Compound & Symmetry & Functional & Remark & Energy of mixing from LiScTi2O6 and LiScRu2O6 in the Pmc21 structure [meV/atom] \\
\hline
Li2Sc2TiRu3O12 & P1 & PBEsol & doubtful: the cell and its end members may not have kept one structure & 16.49 \\